At the r2SCAN meta-GGA level, Gd3Si5 on InAlP2(110) shows an areal energy density of the interface of 0.06 J m⁻².

According to r2SCAN meta-GGA, a RhTe2 contact to 6H-SiC(0001) has an areal energy density of the interface of 0.86 J m⁻².

According to r2SCAN meta-GGA, a Sb contact to O-terminated diamond(001) has an areal energy density of the interface of -1.34 J m⁻².

According to r2SCAN meta-GGA, a CoSn2 contact to InP(001) has an areal energy density of the interface of 0.63 J m⁻².